First-principles data

AgCuIn2Sn2S8 in Imm2 was studied in DFT (r2SCAN), where its gap slope with pressure equals 52.1 meV/GPa, its computed gap slope with log volume equals -3.84 eV, its computed least direct gap slope with log volume equals -4.08 eV and its hydrostatic bulk modulus equals 73.7 GPa.